When BaO4 in C2, No. 5 is calculated with r²SCAN shifted to the HSE06 gap, the calculated absorption edge offset above Eg is 0.03 eV, the photon energy hν at the 10 per micron onset of direct absorption is 2.60 eV, the direct contribution to the absorption coefficient at 589 nm is 0.00 per μm and the ideal PCE at 0.5 μm absorber thickness (direct transitions only) is 14.6 %. When CuIrRhTi in Pmmm, No. 47 is calculated with r²SCAN, the per-atom electron population of the occupied Ti(3d) states is 2.8, the mean energy of the filled titanium 3d states measured from the Fermi level is -2.73 eV, the per-atom electron population of the occupied Rh(4d) states is 8.4, the mean energy of the filled rhodium 4d states measured from the Fermi level is -2.75 eV, the per-atom electron population of the occupied Ir(5d) states is 8.1 and the mean energy of the filled iridium 5d states measured from the Fermi level is -2.97 eV. We ran r²SCAN on IrRhCr2 in Pmmm, No. 47 and found that its net magnetic moment μ is 0.00 μB per atom. We ran r²SCAN on PdRhTi4 in Cmmm, No. 65 and found that its CIELAB lightness L* is 83, its CIE 1976 a* coordinate is -1, its colour coordinate b* is 5 and its CIELAB chroma is 5. We ran r²SCAN on Pd7ScSi2 in I4/mmm, No. 139 and found that its G-modulus is 57.4 GPa, its E is 155 GPa, its Poisson's ratio is 0.35, its theoretical density is 9.10 g/cc, its bulk modulus −V(∂P/∂V) is 170 GPa and its universal elastic anisotropy index is 0.69. When Ba2CuZrSe5 in Cmc21 is calculated with r²SCAN+rVV10, the mean atomic volume is 27.1 Å^3/atom. When NH3BH3 in Cmc2_1, No. 36 is calculated with HSE, the calculated Eg is 7.43 eV. We ran r²SCAN on Zn20Ni2Zr in Fd-3m, No. 227 and found that its average partial charge on zirconium by Bader partitioning is 1.39 e, its average partial charge on nickel by Bader partitioning is -0.46 e and its average partial charge on zinc by Bader partitioning is -0.02 e. We ran r²SCAN on Cr3GaN2 in Cmcm, No. 63 and found that its C44 is 147 GPa, its C55 is 132 GPa and its C66 is 123 GPa. We ran r²SCAN on SnAu3La4 in Pmm2, No. 25 and found that its ΔHf is -0.87 eV/atom. When K2MoBr5Cl in C2 is calculated with r²SCAN+U+rVV10, the CBM effective mass is 1.30 m0. When InRhSb in F-43m, No. 216 is calculated with r²SCAN, the unscreened Drude plasma energy is 5.79 eV, the lowest plasmon frequency is 14.09 eV, the solar absorptivity of the opaque material is 42 %, the visible transmittance T_vis at a film thickness of 10 nm is 25 % and the average interband ε₂ between 800 and 2500 nm is 17. We ran r²SCAN on SnNi8La3 in R3m, No. 160 and found that its N(EF) including spin-orbit coupling is 0.72 per eV per atom. We ran r²SCAN on Sn2PdLa in P2_1/m, No. 11 and found that its average Bader volume of La is 24.4 Å³, its average Bader volume of Pd is 22.9 Å³ and its average Bader volume of Sn is 27.1 Å³. We ran r²SCAN on AlTlSi3O8 in P-1, No. 2 and found that its energy offset between the first and second valence bands is 0.00 eV. When C17H14O7 in P-1, No. 2 is calculated with r²SCAN+rVV10, the average partial charge on carbon by Bader partitioning is 0.34 e, the average partial charge on hydrogen by Bader partitioning is 0.19 e and the average partial charge on oxygen by Bader partitioning is -1.19 e.